DFT (LDA) predicts that Bi₄InGaSb₂Te₁₂ (Pm) (remark: doubtful: the cell and its end members may not have kept one structure) has an energy of mixing from Bi2InSbTe6 and Bi2GaSbTe6 in the Cm structure of 6.573 meV/atom.